DFT results

When an O atom (in CoHO2; bonded to H and O) of the adsorbed product of the step O-Co(C5H5)* + H2O2 → O-Co(OOH)* + CpH (earlier: CoCp2 binds at O-H and loses Cp as CpH) on (101)-oriented α-cristobalite SiO2 with a single-silanol surface concentration of 4.9 × 10¹⁴ cm⁻² (coverage 0.61 × 10¹⁴ cm⁻²) is calculated with r2SCAN ΔSCF on r2SCAN+rVV10 geometries (remark: its lab check passed, but had no case like this; the product may have lower forms), the core-level O 1s binding energy (from the vacuum level of the adsorbate-free surface, calibrated to one measured line) is 538.37 eV, the core-level O 1s binding-energy shift (relative to the substrate's own line) is 0.40 eV, the initial-state part of the O 1s shift (relative to the substrate's own line) is 0.86 eV and the final-state (screening) part of the O 1s shift (relative to the substrate's own line) is -0.46 eV.